1. Pd5Ni (P-3m1), Cd substituting for Pd (site 1 of 3), 1 in 20: PET-OMat-S (machine-learned potential) substitution energy -0.93 eV
2. MgInAlO4 (R3m), mercury on the aluminum site (Hg_Al), 1 in 4: MACE-MPA-0 (machine-learned potential) substitution energy 7.39 eV
3. MgP2SnS6, mercury on the phosphorus site (Hg_P) in a sheet, 1 in 6: SevenNet-l3i5 (machine-learned potential) substitution energy 1.95 eV
4. Cd2SeTe (P3m1), Bi substituting for Te, 1 in 9: r2SCAN+D3(BJ) (remark: doubtful: it includes the strain energy of another functional's geometry) substitution energy 2.15 eV
5. TiN, carbon on the nitrogen site (C_N), 1 in 16: DFT (PBEsol) substitution energy 1.79 eV
6. GeSi2C2Sn (P3m1), nitrogen on the carbon site (N_C) (site 4 of 4), 1 in 12: SevenNet-l3i5 (machine-learned potential) substitution energy -1.12 eV
7. Ga5AlAs4Sb2 (P1), lead on the gallium site (Pb_Ga) (site 3 of 5), 1 in 10: r2SCAN meta-GGA (remark: doubtful) substitution energy 1.76 eV
8. TiSi2 (C2/c), aluminum on the silicon site (Al_Si) (12-fold site), 1 in 20: SevenNet-0 (machine-learned potential) substitution energy 0.33 eV
9. NaYS2 (R-3m), cadmium on the sodium site (Cd_Na), 1 in 7: r2SCAN+rVV10 (remark: doubtful: it includes the strain energy of another functional's geometry) substitution energy 2.92 eV
10. GeSi9 (Cm), phosphorus on the silicon site (P_Si) (site 3 of 9), 1 in 27: r2SCAN meta-GGA substitution energy 0.48 eV
11. PtSeTe (P3m1), Cl substituting for Te, 1 in 9: DFT-LDA (remark: doubtful: it includes the strain energy of another functional's geometry) substitution energy -0.12 eV
12. CuHf2Sb3 (P-4m2), platinum on the copper site (Pt_Cu), 1 in 4: PET-MAD-S 1.6 (machine-learned potential) substitution energy -1.33 eV
13. Co3NiSi8 (Pmmm), zinc on the cobalt site (Zn_Co) (site 2 of 2), 1 in 6: DFT-LDA substitution energy 3.00 eV
14. w-BN, carbon on the nitrogen site (C_N), 1 in 18: DFT (PBE) substitution energy 4.24 eV
15. CaCuP (P6_3/mmc), germanium on the phosphorus site (Ge_P), 1 in 8: r2SCAN meta-GGA substitution energy 1.47 eV
16. CoNiSi4 (R-3m), copper on the nickel site (Cu_Ni), 1 in 4: DFT (PBE) (remark: doubtful: it includes the strain energy of another functional's geometry) substitution energy 1.75 eV
17. W6Re (P-1), Mo substituting for Re, 1 in 4: DFT-LDA (remark: doubtful: it includes the strain energy of another functional's geometry) substitution energy -0.29 eV
18. PdNiSi2 (Pmn2_1), zinc on the silicon site (Zn_Si) (site 2 of 2), 1 in 16: r2SCAN meta-GGA substitution energy 0.00 eV
19. RuRhAgAl (F-43m), Fe substituting for Ru, 1 in 8: DFT (PBEsol) (remark: doubtful: it includes the strain energy of another functional's geometry) substitution energy -0.34 eV
20. PbZnS2 (R3m), bromine on the sulfur site (Br_S) (3-fold site), 1 in 14: rev-vdW-DF2 substitution energy 0.14 eV
21. PdSe2 (Pa-3), gold on the palladium site (Au_Pd), 1 in 8: r2SCAN meta-GGA substitution energy 1.02 eV
22. Cs2AgYCl6 (Fm-3m), cerium on the yttrium site (Ce_Y), 1 in 4: DFT (PBEsol) (remark: doubtful) substitution energy 0.77 eV
23. Ga3NAs2 (P3m1), silicon on the arsenic site (Si_As) (site 1 of 2), 1 in 8: DFT-LDA substitution energy 1.04 eV
24. NdBi2O4Br (P4/mmm), lead on the bismuth site (Pb_Bi), 1 in 8: SevenNet-0 (machine-learned potential) substitution energy 0.70 eV